{"formula": "CdIn2GeO6", "sg": "P-6m2", "case": "at 10 GPa", "xc": "DFT (LDA)", "density of states N(E) averaged over approximately E_F ± 0.2 eV [states/eV per atom]": 0.087}
{"formula": "Ba2O6ScTa", "sg": "#123", "xc": "DFT-PBEsol", "V/N [A^3/atom]": 13.9}